r2SCAN meta-GGA gives SrPt5 (P6/mmm, hexagonal) a lowest q = 0 optical phonon frequency ν_opt (minus sign if imaginary) of 63.54 cm-1.

r2SCAN meta-GGA predicts that Be2Cd2ZnHgS6 (Cm) has a lowest q = 0 optical phonon frequency ν_opt (minus sign if imaginary) of 24.99 cm-1, an average ε_∞ of 5.785 and a directionally averaged long-wavelength refractive index of 2.405.

N12 gives ZnRh2Ga (Fm-3m) a lowest q = 0 optical phonon frequency ν_opt (minus sign if imaginary) of 175.9 cm-1.

r2SCAN meta-GGA gives Ag2Al2STeSe2 (C2, monoclinic) (+1% (001) biaxial strain) a lowest q = 0 optical phonon frequency ν_opt (minus sign if imaginary) of 29.18 cm-1, an average ε_∞ of 6.288 and a directionally averaged long-wavelength refractive index of 2.508.

SG4 predicts that ScAu4 (I4/m) has a lowest q = 0 optical phonon frequency ν_opt (minus sign if imaginary) of 80.98 cm-1.

DFT (PBEsol) predicts that LiZrPtGa (F-43m, cubic) (+1.5% (001) biaxial strain) has a lowest q = 0 optical phonon frequency ν_opt (minus sign if imaginary) of 151.2 cm-1.

rVV10 predicts that NbMoSSe3 (P3m1, trigonal) has a lowest q = 0 optical phonon frequency ν_opt (minus sign if imaginary) of 21.85 cm-1.

r²SCAN+D3(BJ) gives Y2H2ClI3 (P3m1, trigonal) a lowest q = 0 optical phonon frequency ν_opt (minus sign if imaginary) of 16.70 cm-1.